Simulation summary

LiGaNCl (R3m) was studied in DFT (LDA), where its conduction-band effective mass equals 0.24 m_0.

Within DFT-PBEsol, LaCuOSe (P4/nmm, tetragonal) (-0.5% (110) biaxial strain) is found to have a conduction-band effective mass of 0.55 m_0.

LaYBr3Cl3 (P-6) (+1.5% biaxial strain in the (0001) plane) was studied in DFT (r2SCAN), where its conduction-band effective mass equals 2.38 m_0.

WSSe (Cm) (-0.8% biaxial strain in the (100) plane) was studied in DFT (LDA) (remark: doubtful), where its conduction-band effective mass equals 0.45 m_0.

monoclinic In₂Ge₂O₇ was studied in rev-vdW-DF2, where its conduction-band effective mass equals 0.23 m_0.

ScCu₂InO₄ (C2/m, monoclinic) (-3% (001) biaxial strain) was studied in DFT (LDA), where its conduction-band effective mass equals 0.53 m_0.

ordered Ga₀.₅In₁.₅O₃ (R3, rhombohedral) was studied in DFT-PBEsol, where its conduction-band effective mass equals 0.16 m_0.

Within RPBE, In₄Al₂P₅As (Pm, monoclinic) is found to have a conduction-band effective mass of 0.10 m_0.

HfO2 (Pca21) (+1.6% biaxial strain in the (010) plane) was studied in DFT-PBEsol (remark: doubtful), where its conduction-band effective mass equals 1.64 m_0.

Within DFT-PBEsol, CaSc₂ZrO₆ (P4/mmm, tetragonal) is found to have a conduction-band effective mass of 0.74 m_0.

Within SCAN, beta-NaS (P63/mmc) (-3% biaxial strain in the (11-20) plane) is found to have a conduction-band effective mass of 0.67 m_0.

GaAlPSb (Cm) was studied in DFT-PBE, where its conduction-band effective mass equals 0.12 m_0.

Within DFT-PBEsol, PbFCl-type ZrOS (under uniaxial strain of +1% in the [110] direction) is found to have a conduction-band effective mass of 0.41 m_0.

NbFeP (F4̄3m, cubic) was studied in WC, where its conduction-band effective mass equals 0.28 m_0.

Within DFT-PBEsol, InGaSTe (Pmn2₁, orthorhombic) (under uniaxial strain of -3% in the [100] direction) (remark: doubtful) is found to have a conduction-band effective mass of 0.28 m_0.

Within DFT-PBE, Ga₂B₃P₅ (Imm2, orthorhombic) (under uniaxial strain of -1.2% in the [001] direction) is found to have a conduction-band effective mass of 0.36 m_0.

Within PW91, Au₂BiAsO₈ (C2, monoclinic) (uniaxially strained by +3% along [100], zero transverse strain) is found to have a conduction-band effective mass of 1.48 m_0.

In₃ScO₆ (R32, rhombohedral) was studied in DFT (LDA), where its conduction-band effective mass equals 0.25 m_0.

Within DFT (r2SCAN), Tl2LiSbI6 (Fm-3m) (on the lattice of Cs2LiSbI6) is found to have a conduction-band effective mass of 0.38 m_0.

Within PBE+D4, Mg₃CdZn₄O₈ (Pm, monoclinic) (uniaxially strained by +2% along [001], zero transverse strain) is found to have a conduction-band effective mass of 0.20 m_0.

ordered ZnS₀.₂Se₀.₈ (R3m, rhombohedral) (+1% (0001) biaxial strain) was studied in PBE+D3(BJ), where its conduction-band effective mass equals 0.11 m_0.

Within DFT (r2SCAN), cinnabar (HgS) (-1% (0001) biaxial strain) is found to have a conduction-band effective mass of 0.54 m_0. Measurements on unstrained HgS (zinc blende, F-43m) find an electron mass of 0.05 m_e.

Within PBE+D3(BJ), rhombohedral MoS₂ (uniaxially strained by +2.4% along [112̄0], zero transverse strain) (remark: doubtful) is found to have a conduction-band effective mass of 0.68 m_0. Measurements on MoS2 (P63/mmc) find an electron mass of 0.85 m_e (approximate, electron-doped surface layer, density of order 1e13 cm-2, ARPES).

Within PW91, MgSn₃O₄ (Pm, monoclinic) is found to have a conduction-band effective mass of 0.93 m_0.